{"compound": "molybdenum", "space_group": "#229", "system": "substitutional Mn-Mn pair on Mo sites, 108-site supercell, r = 3.11 Å, lattice-site spacing 3.15 Å, 4 shared neighbours of the host, ↑↑ moments", "method": "DFT (r2SCAN)", "remark": "not checked against measurements; the functionals find different magnetic states; this functional magnetizes the host in some of these cells, perhaps spuriously", "energy of another magnetic state above this one, with antiparallel moments [eV]": 0.128}